orthorhombic Mg₃O₄Zn (space group Imm2), (100)-oriented surface, 3.5 Å slab; DFT-PBEsol; CBM depth below vacuum: 2.86 eV
AgBSe2 (space group I-42d), (110) surface, 8.0 Å film; vdW-DF-C09; CBM depth below vacuum: 3.64 eV
ClSbSe, 2D sheet; HISS+SOC (remark: doubtful); CBM depth below vacuum: 4.47 eV
orthorhombic Au₂Se₄SnSr (space group I222), (010)-oriented surface, 15.8 Å slab; DFT-HSE06; CBM depth below vacuum: 4.01 eV
orthorhombic MgSb₂Sr₂ (space group Cmc2₁), (100)-oriented surface, 7.1 Å slab; DFT-PBEsol; CBM depth below vacuum: 3.50 eV
monoclinic As₃GeInZn (space group Cm), (010)-oriented surface, 4.1 Å slab; DFT-HSE06; CBM depth below vacuum: 3.66 eV
monoclinic CaO₆Sr₅ (space group C2/m), (010)-oriented surface, 16.1 Å slab; vdW-DF3-opt2; CBM depth below vacuum: 1.89 eV
monoclinic At₅Cs₂Li₃ (space group C2/m), (010)-oriented surface, 4.8 Å slab; DFT-HSE06; CBM depth below vacuum: 2.11 eV
monoclinic BaGaLiP₂ (space group C2/m), (001)-oriented surface, 8.3 Å slab; DFT (LDA); CBM depth below vacuum: 2.66 eV
CaGeO3 perovskite (space group Pnma), (001) surface, 5.3 Å film; HISS; CBM depth below vacuum: 1.85 eV
Sc5Ga2N7 (space group C2/m), (001) surface, 13.7 Å film; DFT (LDA); CBM depth below vacuum: 3.08 eV
InGaSeTe, sheet; DFT-PBEsol (remark: doubtful); CBM depth below vacuum: 4.49 eV